DFT results

1. initially clean TiN(100) with 8.4 O atoms added per nm², recoil ejection of Ti from the surface, kick along the outward normal to Ti, 1 Ti-N and 4 Ti-O bonds to the surface, 0.25 Å below the highest atom, 0.71 nm² cell at 0 K: r²SCAN molecular dynamics (remark: not checked against measurements; the free atom's calculated spin isn't the real one's) outward E_kin of Ti after escape (estimate for 19.31 eV recoil) 0.20 eV, outward E_kin of Ti after escape (estimate for 25.94 eV recoil) 7.33 eV